{"formula": "Mo3Pd2N", "sg": "P4132", "case": "dilute V solute", "xc": "r2SCAN", "remark": "it replaces Mo", "E_sol at the solubility limit [eV]": 0.95, "volume change of the host lattice [Å³ per solute atom]": -2.0}
{"formula": "MnFe6Ga6", "sg": "Immm", "case": "dilute solid solution of silicon", "xc": "r2SCAN", "remark": "it replaces Ga", "E_sol at the solubility limit [eV]": 0.19, "volume change of the host lattice [Å³ per solute atom]": -2.4, "solute magnetic moment [μB]": -0.1}
{"formula": "W2C", "sg": "P-31m", "case": "dilute Si solute", "xc": "r2SCAN", "remark": "it replaces W", "E_sol at the solubility limit [eV]": 2.43, "volume change of the host lattice [Å³ per solute atom]": -2.6}
{"formula": "YMg2Cu9", "sg": "P63/mmc", "case": "dilute solid solution of phosphorus", "xc": "r2SCAN", "remark": "it replaces Cu", "E_sol at the solubility limit [eV]": 1.31, "volume change of the host lattice [Å³ per solute atom]": 0.2}